Calculated properties

| Compound | Symmetry | Method | Volume [Å³/atom] |
|---|---|---|---|
| ZnHfF6 | Fm-3m | PBE0 | 16 |